| Formula | Case | Functional | Remark | Reaction energy (each species adsorbed separately) [eV] |
|---|---|---|---|---|
| SiH4* dissociation to SiH3* + H* on N(CH3)2/Mo(110) with 4.5 N(CH3)2 species/nm² | lateral cell area: 1.12 nm² | RPBE//rev-vdW-DF2 | not checked against measurements; the layer rearranges into a higher form than its reference, and a lower one may exist; an adsorbed state may be short-lived; it may split as it lands | -0.98 |